When Co on Ir's site in IrSi in Pnma is calculated with r²SCAN (remark: not checked against measurements), the solution energy of Co relative to bulk Co and bulk Ir is 0.58 eV.

We ran r2SCAN on r2SCAN+rVV10 geometries on a surface O atom (bonded to H and 2 Zr; donating an H bond to Cl; 0.2 Å below the adsorbate-free surface's top heavy atom) beside the adsorbed product of the step O-H* + TaCl5 → O-TaCl4* + HCl on hydroxylated monoclinic ZrO2(-111), with 4.5 bridging OH per nm² (coverage 0.75 per nm²) (remark: the product may have lower forms) and found that its ground-state Bader charge of O is -1.34 e and its O Bader charge (core-hole state, incl. hole charge) is -1.02 e.

We ran DD-r2SCAN on substitutional iron on the silicon site (FeSi) in zinc-blende SiC (total spin moment of 4 μB in the 0 charge state and 5 μB in the -1 charge state) (remark: such values missed their lab check) and found that its relaxation energy in charge state 0, from the equilibrium geometry of charge state -1 is 0.28 eV, its Huang–Rhys S of the final charge state 0 after a vertical transition at the geometry of charge state -1 is 3.7, its ħΩ (charge 0, 0/-1 configuration coordinate) is 65 meV, its relaxation energy in charge state -1, from the equilibrium geometry of charge state 0 is 0.30 eV, its Huang–Rhys S of the final charge state -1 after a vertical transition at the geometry of charge state 0 is 3.8 and its ħΩ (charge -1, 0/-1 configuration coordinate) is 69 meV.

We ran transition-state theory on r2SCAN+rVV10 on the reaction B-O + H2 → B-H + H-O of one molecule with one B-O bond in borosilicate glass (BSG) with 4 B atoms per 15 Si atoms (Si₃₀B₈O₇₂ cell) (one typical scissile bond of 1.36 Å, first coordination shell of the attacked B: 3 O, of the leaving O: 1 B and 1 Si subtending 149°) (remark: not checked against measurements; the glass is a bond-switching model; no tunnelling or back reaction) and found that its decadic logarithm of the kinetic prefactor in s⁻¹ with the zero-point vibrational term at 25 °C is 9.5, its log10 of the reaction rate constant k in s⁻¹ at 400 °C, starting from the molecular precursor state beside the bond is -6.4, its base-10 logarithm of the per-bond reaction rate in s⁻¹ under equilibrium with the gas phase (p = 1 bar, T = 400 °C) is -9.3, its decadic logarithm of the kinetic prefactor in s⁻¹ with the zero-point vibrational term at 400 °C is 9.5, its log10 of the reaction rate constant k in s⁻¹ at 900 °C, starting from the molecular precursor state beside the bond is 0.2 and its base-10 logarithm of the per-bond reaction rate in s⁻¹ under equilibrium with the gas phase (p = 1 bar, T = 900 °C) is -2.6.